Computed values

We ran PBEsol on cubic Y6Al2O (yttrium aluminum oxide) (Fm-3m) and found that its density of electronic states g(E) within roughly 0.2 eV on either side of the Fermi level is 0.771 states/eV per atom.

We ran PBEsol on the (100) surface plane of tetragonal TiW2Mn intermetallic (P4/nmm) (4.3-Å-thick slab) (remark: doubtful) and found that its density of electronic states g(E) within roughly 0.2 eV on either side of the Fermi level is 1.250 states/eV per atom.

We ran BEEF-vdW on the (111) surface plane of cubic Rh3Ga intermetallic (Pm-3m) (13.1-Å-thick slab) and found that its density of electronic states g(E) within roughly 0.2 eV on either side of the Fermi level is 1.283 states/eV per atom.

We ran SG4 on the (110) surface plane of monoclinic W5Ag2 intermetallic (C2/m) (8.7-Å-thick slab) and found that its density of electronic states g(E) within roughly 0.2 eV on either side of the Fermi level is 0.716 states/eV per atom.